r2SCAN+SOC predicts that neutral V(Y) (next to 4 Ge and 3 Pd) in GePd3Y4 (space group Pmm2) (pure-element reservoirs, 32-atom supercell) (remark: doubtful: it includes the strain energy of another functional's geometry) has a formation energy E_f of 3.42 eV.
SevenNet-0 (machine-learned potential) predicts that neutral O(i) in CGe2 (space group I4_1/amd) (30-atom supercell, C-rich conditions) (remark: doubtful: it relaxed to a cell whose proportions differ from the given one's by over 8%) has a formation energy E_f of -1.94 eV.
OFR2 gives neutral V(Pd) in Pd2Se3 (space group R-3c) (30-atom supercell, Se-rich conditions) (remark: doubtful: it includes the strain energy of another functional's geometry) a formation energy E_f of 0.45 eV.
r2SCAN meta-GGA predicts that neutral Ca(i) in ordered CaAu2In0.5Al1.5 (space group P-4m2) (pure-element reservoirs, 30-atom supercell) (remark: doubtful) has a formation energy E_f of 2.08 eV.
r2SCAN meta-GGA predicts that neutral H(i) in AgInSr6 (space group C2/m) (pure-element reservoirs, 32-atom supercell) has a formation energy E_f of -0.77 eV.
r2SCAN meta-GGA predicts that a neutral Ta vacancy in Ta2CN (space group P-6m2) (36-atom cell, from the pure elements) has a formation energy E_f of 4.10 eV.
HSE06+D3(BJ) gives a neutral Se vacancy (site 2 of 9) in Hf4TaSSe9 (space group P1) (30-atom cell, from the pure elements) (remark: doubtful: it includes the strain energy of another functional's geometry) a formation energy E_f of 3.86 eV.
HSE06 hybrid DFT predicts that a neutral Y-on-Al antisite (next to 5 Al, 2 Y and 3 Zn) in Y3Zn4Al7 (space group P-1) (28-atom cell, from the pure elements) (remark: doubtful: it includes the strain energy of another functional's geometry) has a formation energy E_f of 1.69 eV.
PET-MAD-S 1.6 (machine-learned potential) predicts that neutral H(i) in PbSe5Sn4 (space group C2/m) (pure-element reservoirs, 30-atom supercell) has a formation energy E_f of 1.16 eV.
SG4 gives neutral V(Ru) (12-fold site) in Ge6Hf4Ru7 (space group Im-3m) (pure-element reservoirs, 34-atom supercell) (remark: doubtful: it includes the strain energy of another functional's geometry) a formation energy E_f of 2.03 eV.
r2SCAN+D3(BJ) predicts that neutral V(Sb) (site 2 of 2) in BiInSb2Te6 (space group P1) (pure-element reservoirs, 30-atom supercell) has a formation energy E_f of 2.01 eV.
r2SCAN+SOC gives neutral V(Pt) in PtRu2Sc3 (space group P-3m1) (pure-element reservoirs, 36-atom supercell) a formation energy E_f of 3.77 eV.